formula & case & theory & switched charge density along c divided by two (Ps) [μC/cm²] \\
\hline
wurtzite-structure GaN with 33.3% of its cation sites occupied by Gd & (0001) film, +2% biaxial strain, Ga32Gd16N48 SQS cell, homogeneous polarization switching via the h-BN-like structure & r²SCAN & 97.8 \\